DFT results

- chalcopyrite MgSiSb2: HSEsol net moment 0.00 μB per atom
- K4LiIrSn9 in I4mm: r2SCAN+rVV10 net moment 0.00 μB per atom
- Ba2MnCu2 in P-3m1: r2SCAN+rVV10 net moment 0.90 μB per atom
- Y2BiInO7 in C2221: r²SCAN net moment 0.00 μB per atom
- LuY9Co8Al6 in Pm: r²SCAN net moment 0.00 μB per atom
- Cs2WO(O2)F4 in P-1: r2SCAN+rVV10 net moment 0.00 μB per atom
- TiNi14Si in Amm2: r²SCAN (remark: the magnetic order is undecided) net moment 0.00 μB per atom
- PdTi9O20 in I-4: r2SCAN+U net moment 0.00 μB per atom
- Hf3N2Te in P63/mmc: r²SCAN net moment 0.00 μB per atom
- Y3CoRuAu4Si6 in I-4m2: r²SCAN net moment 0.00 μB per atom
- Cs4ZnSe3 in P213: r2SCAN+rVV10 net moment 0.00 μB per atom
- SnF2·H2O in Cm: r2SCAN+rVV10 net moment 0.00 μB per atom
- GdAg16In15Se16S16 in P2: r2SCAN+rVV10 (remark: the magnetic order is undecided) net moment 0.11 μB per atom
- Ba3Pd2 in Pnnm: r²SCAN net moment 0.00 μB per atom
- ScTaIr2SnTe in P-4m2: r²SCAN net moment 0.00 μB per atom
- TiV2O4 in P1: r²SCAN (remark: the magnetic order is undecided) net moment 0.10 μB per atom
- Hf7WO16 in P1: r²SCAN net moment 0.00 μB per atom
- NaLiLa6Co4Zn2B4 in P4mm: r2SCAN+rVV10 (remark: the magnetic order is undecided) net moment 0.04 μB per atom
- Sc5O6 in C2/m: r²SCAN net moment 0.00 μB per atom
- Sc2Ti6N7 in Fm-3m: GGA-PBEsol net moment 0.00 μB per atom
- Sm2O3 in C2/m: r²SCAN (remark: 4f moments left out) net moment 0.00 μB per atom
- Mo2P3 in P-6m2: r²SCAN net moment 0.00 μB per atom
- LaTaO4 in Pna21: HSEsol net moment 0.00 μB per atom
- V4Au2C3 in R-3m: r²SCAN net moment 0.00 μB per atom